Simulation summary

We ran PBE+D3(BJ) on Cu6Te2SSe3 (space group P3m1) (remark: doubtful: it includes the strain energy of another functional's geometry) and found that its ΔE_mix vs. P3m1 Cu2SSe and P3m1 Cu2TeSe is 9.286 meV atom⁻¹.